* ScNb3(PO4)6 [R3]: DFT-r2SCAN √⟨u_c²⟩ of Sc at 298 K 0.079 Å, r.m.s. amplitude of thermal vibration of Sc transverse to the c-axis at T = 298 K 0.073 Å, √⟨u_c²⟩ of Nb at 298 K 0.068 Å, r.m.s. amplitude of thermal vibration of Nb transverse to the c-axis at T = 298 K 0.064 Å, √⟨u_c²⟩ of P at 298 K 0.079 Å, r.m.s. amplitude of thermal vibration of P transverse to the c-axis at T = 298 K 0.072 Å
* Si3As4 [P-43m], hole carriers: HSE06+SOC Seebeck coefficient (1e+18 cm⁻³ doping, 300 K) 628 μV/K, Seebeck coefficient (1e+19 cm⁻³ doping, 300 K) 430 μV/K, Seebeck coefficient (1e+20 cm⁻³ doping, 300 K) 235 μV/K, Seebeck coefficient (1e+21 cm⁻³ doping, 300 K) 68 μV/K
* tetradymite-type Hf2PTe2: DFT-r2SCAN Fermi-surface rms of the electron group velocity 0.70 ×10⁶ m/s, electron–phonon coupling-weighted log-average phonon energy ħω_log 13 meV, coupling-weighted RMS phonon energy 18 meV, electron-phonon coupling constant λ times mean square phonon energy 130 meV², phonon energy at 50% of the integrated e-ph coupling strength λ 11 meV, high-energy cut-off of the phonon spectrum 44 meV
* Ba2Ag2HfSe5 [C2/m]: r2SCAN and r2SCAN+rVV10 high-frequency relative permittivity 8.14, ionic dielectric constant 25.4, index of refraction 2.85, Δn 0.390, reflectivity below the band gap 0.231, αe 44.3 Å³ per formula unit
* MoP [P-6m2], 300 K: DFT-r2SCAN (remark: metallic, and in good metals electrons carry most of the heat; the lattice part leaves out scattering by electrons, so may be too high) electronic thermal conductivity from the Wiedemann–Franz law at 300 K 66 W/(m·K), κ_lat (a axis) 39 W/(m·K), κL,b 39 W/(m·K), κph ∥ c 67 W/(m·K)
* WMo3S8 [P-6m2]: r2SCAN+rVV10 W-projected mean phonon frequency 177 1/cm, Mo-projected mean phonon frequency 247 1/cm, S-projected mean phonon frequency 326 1/cm
* In2VTe4 [P-3m1], 600 K: r2SCAN+rVV10 wavenumber below which vibrational modes carry 50% of the heat current 32 1/cm, wavenumber below which vibrational modes carry 90% of the heat current 69 1/cm
* Ca3Mn2Ge3O12 [I4_1/a], 600 K: r2SCAN+U median free path ℓ of the phonons that carry heat 15 nm, median speed of heat-carrying phonons 3.6 km/s, median lifetime of the phonons responsible for heat conduction 3.7 ps
* Ag2CuAsS4 [I-4]: DFT-r2SCAN elastic modulus c11 83.9 GPa, elastic modulus c12 60.4 GPa, elastic modulus c13 57.5 GPa, elastic modulus c33 73.5 GPa, elastic modulus c44 16.6 GPa, elastic modulus c66 26.8 GPa
* Bi4SnTe7 [P-3m1]: HSE06+SOC ni(300 K) 2.8e+18 per cm³, ni(600 K) 1.8e+19 per cm³, ni(900 K) 4.6e+19 per cm³
* SrAu2O4 [I41/a]: DFT-r2SCAN vibrational Helmholtz free energy at 50 K 60 meV atom⁻¹, vibrational Helmholtz free energy at 100 K 58 meV atom⁻¹, vibrational Helmholtz free energy at 200 K 46 meV atom⁻¹, vibrational Helmholtz free energy at 298 K 26 meV atom⁻¹, vibrational Helmholtz free energy at 600 K -72 meV atom⁻¹, vibrational Helmholtz free energy at 1000 K -258 meV atom⁻¹
* Mg5Te4S [I-4m2], hole carriers: r2SCAN+SOC Seebeck coefficient (1e+18 cm⁻³ doping, 600 K) 631 μV/K, Seebeck coefficient (1e+19 cm⁻³ doping, 600 K) 434 μV/K, Seebeck coefficient (1e+20 cm⁻³ doping, 600 K) 252 μV/K, Seebeck coefficient (1e+21 cm⁻³ doping, 600 K) 109 μV/K